Computed values

When CH<sub>3</sub>CC(ads) → CH<sub>2</sub>CC(ads) + H(ads) on Si-terminated TaSi<sub>2</sub>(10-12) is calculated with RPBE//rev-vdW-DF2, the E<sub>a</sub> from the adsorbed reactant is 1.53 eV.
We ran rev-vdW-DF2 on the reaction Al(CH3CH(CH2)CH3)(Me-amd)* → Al(Me-amd)* + CH3CH(CH2)CH3* on Al/Ni-terminated NiAl(110) (Me-amd: N,N'-dimethylacetamidinate) (remark: this method missed its lab check) and found that its E<sub>a</sub> from the adsorbed reactant is 0.86 eV.
When the reaction SiCl3F* → SiCl3* + F* on Si-terminated MnP-type RhSi(011) (axes b < a < c) is calculated with optB88-vdW//rev-vdW-DF2 (remark: the same calculation in rev-vdW-DF2 missed its lab check; further bonds break past the saddle), the E<sub>a</sub> from the adsorbed reactant is 0.90 eV and the transition-state energy referenced to the vapour-phase reactant is 0.37 eV.
When the decomposition of adsorbed NH to H and N adatoms over nickel-terminated delta-Ni<sub>2</sub>Si(100) (lattice constants ordered b < a < c) is calculated with optB88-vdW//rev-vdW-DF2 (remark: the same calculation in rev-vdW-DF2 missed its lab check), the E<sub>a</sub> from the adsorbed reactant is 1.53 eV.
We ran r2SCAN+rVV10//rev-vdW-DF2 on CCN* -> CN* + C* at the Si-terminated tetragonal MoSi<sub>2</sub> (112) surface (remark: the same calculation in rev-vdW-DF2 missed its lab check) and found that its E<sub>a</sub> from the adsorbed reactant is 2.01 eV.
We ran r2SCAN+rVV10//rev-vdW-DF2 on the reaction AlBrCl2* → AlBrCl* + Cl* on Al-terminated Al3Ti(110) (remark: the same calculation in rev-vdW-DF2 missed its lab check) and found that its E<sub>a</sub> from the adsorbed reactant is 0.26 eV and its transition-state energy referenced to the vapour-phase reactant is -1.93 eV.
We ran r2SCAN+rVV10//rev-vdW-DF2 on the reaction Ir(EtCp)* → Ir* + (EtCp)* on Ir(211) (remark: the same calculation in rev-vdW-DF2 missed its lab check; the saddle has no imaginary mode on a rigid slab; the barrier may be too low, as DFT didn't follow the whole path; a much lower path may exist) and found that its E<sub>a</sub> from the adsorbed reactant is 1.49 eV.
We ran RPBE//rev-vdW-DF2 on Rh(C<sub>2</sub>H<sub>4</sub>)<sub>2</sub>(a) → Rh(C<sub>2</sub>H<sub>4</sub>)(a) + C<sub>2</sub>H<sub>4</sub>(a) on the rhodium (111) surface and found that its E<sub>a</sub> from the adsorbed reactant is 0.16 eV.
We ran RPBE//rev-vdW-DF2 on the reaction Cu(CH3C(O)CHC(CH2)O)(acac)* → Cu(acac)* + CH3C(O)CHC(CH2)O* on Al-terminated θ-CuAl2(001) (acac: acetylacetonate) (remark: the surface itself rearranges; a bond is so stretched that an adsorbate may be little more than its pieces) and found that its E<sub>a</sub> from the adsorbed reactant is 0.50 eV.
We ran RPBE//rev-vdW-DF2 on SiClCH2CHCH2(ads) → CH2CHCH2(ads) + SiCl(ads) on mixed-terminated (Co/Si) CoSi(100) and found that its E<sub>a</sub> from the adsorbed reactant is 0.99 eV.
When the reaction AlH2Cl* → AlHCl* + H* on Al/Co-terminated CoAl(110) is calculated with rev-vdW-DF2 (remark: this method missed its lab check), the E<sub>a</sub> from the adsorbed reactant is 0.00 eV and the transition-state energy referenced to the vapour-phase reactant is -3.53 eV.
We ran RPBE//rev-vdW-DF2 on the reaction TiCl* → Ti* + Cl* on N/Ti-terminated TiN(100) and found that its E<sub>a</sub> from the adsorbed reactant is 1.15 eV.